## BaCaPb(101) [#129], film 8.9 angstroms in thickness
rev-vdW-DF2 results
surface formation energy: 0.79 J m-2

## InGa2Sn(100) [#129], film 4.9 angstroms in thickness
TM results
remark: doubtful: it includes the strain energy of another functional's geometry
surface formation energy: 0.58 J m-2

## PtPd8 [I4/mmm], (001) surface, 3.9 Å film
BEEF-vdW results
remark: doubtful: it includes the strain energy of another functional's geometry
surface formation energy: 1.51 J m-2

## Ni7GaAs2(100) [#139], film 5.4 angstroms in thickness
GGA-PBEsol results
remark: doubtful: the cells may differ in a second way, such as a distortion that only some of them made, so their differences needn't come from the stated change
surface formation energy: 1.77 J m-2

## RbGdO2 [R-3m], (11-20) surface, 3.5 Å film
CHGNet 0.3.0 (machine-learned potential) results
surface formation energy: 0.46 J m-2

## BaZrO3(10-10) [#167], film 6.8 angstroms in thickness
HSE results
surface formation energy: 1.23 J m-2

## CaMg2Rh(010) [#62], film 3.9 angstroms in thickness
GGA-PBEsol results
surface formation energy: 0.88 J m-2

## ordered TaW0.5Mo0.5C2(11-20) [#156], film 7.4 angstroms in thickness
GGA-PBEsol results
surface formation energy: 3.38 J m-2